KLiCdSe2 (I-4m2) was studied in r2SCAN meta-GGA, where its volumetric mass density equals 4.040 g/cc, its mean NN distance equals 2.851 angstrom, its a equals 4.293 angstrom, its lattice parameter c equals 14.11 angstrom and its mean distance d_avg of the 4 nearest atoms from the Cd site equals 2.661 angstrom.

Na3TaSeS3 (Cm) was studied in r2SCAN meta-GGA, where its volumetric mass density equals 3.039 g/cc, its mean NN distance equals 2.477 angstrom, its a equals 8.908 angstrom, its lattice parameter b equals 8.768 angstrom, its lattice parameter c equals 7.348 angstrom and its β (conventional cell) equals 126.0 deg.

CdSnPSb (I2_12_12_1) was studied in r2SCAN meta-GGA, where its volumetric mass density equals 5.323 g/cc, its mean NN distance equals 2.639 angstrom, its a equals 6.164 angstrom, its lattice parameter b equals 6.291 angstrom, its lattice parameter c equals 12.35 angstrom and its mean distance d_avg of the 4 nearest atoms from the P site equals 2.595 angstrom.

Within r2SCAN meta-GGA, Ba2IrCu (R3m) is found to have a volumetric mass density of 6.223 g/cc, a mean NN distance of 2.887 angstrom, an a of 4.389 angstrom, a lattice parameter c of 25.45 angstrom and a mean distance d_avg of the 3 nearest atoms from the Ir site of 2.534 angstrom.